Simulation summary

With r2SCAN-D4/SMD//B3LYP-D4, we obtain for the aqueous oxidation of the Si-Si bond of SiF3-SiH3 (a cluster model of silicon) by HO2⁻ (3 further explicit waters, etchant at 1 mol/L, multistep oxidation) (remark: this method missed its lab check) a Gibbs energy of the fifth transition state relative to the separated reactants (Si-O forms, Si-Si breaks, O-O breaks and H transfer, 25 °C) of -56.1 kJ/mol and a Gibbs free energy of the product complex relative to the separated reactants at 25 °C of -595.8 kJ/mol.